Task: estimate the DFT (PBEsol) result for CaMgAsI (space group Pmm2) (remark: without LO-TO splitting).
Answer: highest phonon wavenumber at q = 0 (without LO–TO splitting) 336 cm^-1

Q: What does PET-OMat-S (machine-learned potential) give for HfWO4 (space group Cmmm, #65) (remark: doubtful: it relaxed to a cell whose proportions differ from the given one's by over 8%; without LO-TO splitting)?
A: The highest phonon wavenumber at q = 0 (without LO–TO splitting) is 737 cm^-1.

Q: What does MACE-MPA-0 (machine-learned potential) give for Ni3RuSi8 (space group R-3m, #166) (remark: without LO-TO splitting)?
A: The highest phonon wavenumber at q = 0 (without LO–TO splitting) is 338 cm^-1.

Q: What does MEAM (force field) give for MnFeCo6 (space group P4/mmm) (remark: without LO-TO splitting)?
A: The highest phonon wavenumber at q = 0 (without LO–TO splitting) is 274 cm^-1.